crystal, system, method, remark, result
HCl* → Cl* + H* on Si-terminated Mo3Si(110) with 11.8 N/nm² precoverage, periodic surface cell of 1.35 square nanometres, r2SCAN+rVV10//rev-vdW-DF2, "the same calculation in rev-vdW-DF2 missed its lab check on clean surfaces' barriers; the surface itself rearranges; the layer rearranges into a higher form than its reference, and a lower one may exist; the layer has a lower arrangement that the search missed; counts from the reactant's rearranged layer; the top may be too high, as its layer is in a higher form than the reactant's; may include a further rebuilding of the surface; the barrier may be far too high, as the top wasn't joined to the reactant; no saddle, as the path falls straight to the products", peak energy of the proposed pathway relative to the adsorbed products at infinite separation 3.59 eV
SiH3Cl* → SiH2Cl* + H* on a NiSi(111) slab (Ni/Si-terminated) with a preadsorbed EtCp coverage of 1.9 nm⁻², periodic surface cell of 1.54 square nanometres, optB88-vdW//rev-vdW-DF2, "the same calculation in rev-vdW-DF2 missed its lab check on clean surfaces' barriers; no saddle, as the path falls straight to the products", "peak energy of the proposed pathway relative to the adsorbed products at infinite separation 1.43 eV; highest energy on the proposed pathway, relative to the vapour-phase reactant -0.32 eV"
BH3(ads) → BH2(ads) + H(ads) on acetylacetonate-covered Ir(111) (3.1 ligands/nm²), "1.61 nm² cell, acac: acetylacetonate", optB88-vdW//rev-vdW-DF2, the same calculation in rev-vdW-DF2 missed its lab check on clean surfaces' barriers; the layer rearranges into a lower form than its reference; an adsorbed state may be short-lived; the layer has a lower arrangement that the search missed; the search may have missed a lower arrangement of the layer; no saddle was found on the path; further bonds break past the saddle; the top lies below the separated reactants or products, peak energy of the proposed pathway relative to the adsorbed products at infinite separation -0.08 eV
HI* + F* → HF* + I* over Ru(0001) at an F precoverage of 11.8 per nm², periodic surface cell of 1.02 square nanometres, optB88-vdW//rev-vdW-DF2, "the same calculation in rev-vdW-DF2 missed its lab check on clean surfaces' barriers; an adsorbed state may be short-lived; the barrier may be far too high, as the top wasn't joined to the reactant; a lower path, on which other bonds change too, may exist; no saddle, as the path falls straight to the products", peak energy of the proposed pathway relative to the adsorbed products at infinite separation 2.26 eV